DFT results

When tetragonal ZrPd₈ (I4/mmm) (at 2 GPa) is calculated with GGA-PBEsol, the V/N is 15 A^3/atom.
We ran HSE on trigonal TiPtS₂Se₂ (P3̄m1) (-1.5% biaxial strain in the (11-20) plane) and found that its theoretical minimum direct band gap is 0.297 eV.
We ran LAK on tetragonal MgPt₅Sn (P4/mmm) and found that its reflectivity at 589 nm is 60.81 %, its 589 nm refractive index is 3.208, its imaginary refractive index (589 nm) is 3.878, its 193 nm refractive index is 1.372 and its imaginary refractive index (193 nm) is 1.715.
We ran DFT-LDA on Mg2CdHgSe4 (I-42m) and found that its bulk elastic modulus is 54 GPa.